Calculated properties

Calculations on K2MoO4 [Fd-3m] with r2SCAN yield a high-frequency dielectric constant ε∞ (r2SCAN) of 2.70.
With r2SCAN, we obtain for CuAl3PN5 [P21] a high-frequency dielectric constant ε∞ (r2SCAN) of 4.90.
Calculations on triclinic As5H3S4 [P1, #1] with r2SCAN yield a high-frequency dielectric constant ε∞ (r2SCAN) of 4.19.
With r2SCAN, we obtain for triclinic CdMgGe2AsP3 [P1, #1] a high-frequency dielectric constant ε∞ (r2SCAN) of 9.93.
Calculations on SrNb8O14 [Pbam] with r2SCAN yield a high-frequency dielectric constant ε∞ (r2SCAN) of 10.95.
With r2SCAN, we obtain for rhombohedral Ga12TlAs13 [R3, #146] a high-frequency dielectric constant ε∞ (r2SCAN) of 12.45.
Calculations on tetragonal PbCa4O5 [I4/m, #87] with r2SCAN yield a high-frequency dielectric constant ε∞ (r2SCAN) of 4.62.
Calculations on TlInSe2 [R-3m] with r2SCAN yield a high-frequency dielectric constant ε∞ (r2SCAN) of 11.02.
With r2SCAN, we obtain for orthorhombic Ta2TlNaO7 [Imma, #74] a high-frequency dielectric constant ε∞ (r2SCAN) of 5.12.
With r2SCAN, we obtain for trigonal barium metatantalate [P-31m, #162] a high-frequency dielectric constant ε∞ (r2SCAN) of 3.70.
With r2SCAN, we obtain for monoclinic SbAsSeS2 [P21/c, #14] a high-frequency dielectric constant ε∞ (r2SCAN) of 8.06.
Calculations on BeAl2Si34C36 [Cm] with r2SCAN yield a high-frequency dielectric constant ε∞ (r2SCAN) of 6.70.
Calculations on trigonal magnesium bismuthate [P-31m, #162] with r2SCAN yield a high-frequency dielectric constant ε∞ (r2SCAN) of 4.99.
With r2SCAN, we obtain for orthorhombic Cd3Hg2Se3S2 [C222, #21] a high-frequency dielectric constant ε∞ (r2SCAN) of 7.99.
Calculations on tetragonal SnCuBiO2S [P4/nmm, #129] with r2SCAN yield a high-frequency dielectric constant ε∞ (r2SCAN) of 9.17.
Calculations on monoclinic Zr4O6(OH)4·H2O [Cc, #9] with r2SCAN yield a high-frequency dielectric constant ε∞ (r2SCAN) of 3.76.
With r2SCAN, we obtain for tetragonal AlAgSiTe4 [I-4, #82] a high-frequency dielectric constant ε∞ (r2SCAN) of 7.98.
With r2SCAN, we obtain for triclinic CaTh4As6O24 [P1, #1] a high-frequency dielectric constant ε∞ (r2SCAN) of 3.29.
Calculations on monoclinic GaHgF5 [C2/c, #15] with r2SCAN yield a high-frequency dielectric constant ε∞ (r2SCAN) of 2.59.
With r2SCAN, we obtain for bixbyite dysprosium oxide a high-frequency dielectric constant ε∞ (r2SCAN) of 3.80. Measurements on Dy2O3 (Ia-3) find an electronic permittivity of 3.42 (optical region, evaporated thin film).
With r2SCAN, we obtain for Al15Ti8IrO40 [P1] a high-frequency dielectric constant ε∞ (r2SCAN) of 4.10.
With r2SCAN, we obtain for orthorhombic TaCu2RbTe2Se2 [Ama2, #40] a high-frequency dielectric constant ε∞ (r2SCAN) of 6.25.
With r2SCAN, we obtain for In3AlN4 [Pmn21] a high-frequency dielectric constant ε∞ (r2SCAN) of 6.52.
With r2SCAN, we obtain for monoclinic MoWO6 [P21/c, #14] a high-frequency dielectric constant ε∞ (r2SCAN) of 5.25.